Formula	Space group	Theory	Electronic density of states at the Fermi level N(E_F) [per eV per atom]
orthorhombic Zr3AuS	Cmcm	r2SCAN meta-GGA	0.86
tetragonal Ta4Mo5	I4/mmm	r2SCAN meta-GGA	0.51